tetragonal ThRu₂Ge₂ (I4/mmm), (100) facet, t_film = 8.5 Å | r²SCAN+D3(BJ)+SOC | density of electronic states g(E) within roughly 0.2 eV on either side of the Fermi level: 0.612 states/eV per atom
TiSnSe4 (C2/m), sheet, 3 layers | DFT (PBEsol) | density of electronic states g(E) within roughly 0.2 eV on either side of the Fermi level: 0.261 states/eV per atom
hcp Y (P6₃/mmc) | DFT (LDA) | density of electronic states g(E) within roughly 0.2 eV on either side of the Fermi level: 1.955 states/eV per atom
hexagonal AgMg₃ (P6₃/mmc), (0001) facet, t_film = 7.3 Å | DFT (PBEsol) (remark: doubtful) | density of electronic states g(E) within roughly 0.2 eV on either side of the Fermi level: 0.423 states/eV per atom
hexagonal RuPt (P6̄m2) | DFT (PBEsol) | density of electronic states g(E) within roughly 0.2 eV on either side of the Fermi level: 1.342 states/eV per atom | average band velocity magnitude at E_F: 3.684 10⁵ m/s
MnZnS2 (P4/mmm) | DFT (r2SCAN) | density of electronic states g(E) within roughly 0.2 eV on either side of the Fermi level: 0.192 states/eV per atom | average band velocity magnitude at E_F: 6.177 10⁵ m/s | electron spin polarization in an energy window around E_F: 27.65 % | maximum local spin moment: 4.143 μB
tetragonal HfTiRuCu (P4mm), (110) facet, t_film = 6.6 Å | DFT (PBEsol) | density of electronic states g(E) within roughly 0.2 eV on either side of the Fermi level: 0.886 states/eV per atom
tetragonal Ru₂PtCoAl₂ (P4mm) | DFT (PBE) | density of electronic states g(E) within roughly 0.2 eV on either side of the Fermi level: 0.755 states/eV per atom | electron spin polarization in an energy window around E_F: 18.97 % | maximum local spin moment: 1.371 μB
monoclinic Mo₂CoS₄ (C2/m), (001) facet, t_film = 10.8 Å | DFT (PBE) | density of electronic states g(E) within roughly 0.2 eV on either side of the Fermi level: 0.763 states/eV per atom
monoclinic Ni₂Cu₅ (C2/m), (100) facet, t_film = 4.1 Å | DFT (PBE) (remark: doubtful) | density of electronic states g(E) within roughly 0.2 eV on either side of the Fermi level: 0.822 states/eV per atom
RhBi, (10-10) film, about 7 Å thick, with Mg for the outermost Bi | RPBE (remark: doubtful) | density of electronic states g(E) within roughly 0.2 eV on either side of the Fermi level: 0.590 states/eV per atom
MoSi2-type Au₂Al (I4/mmm), (001) facet, t_film = 4.4 Å | DFT (LDA) | density of electronic states g(E) within roughly 0.2 eV on either side of the Fermi level: 0.433 states/eV per atom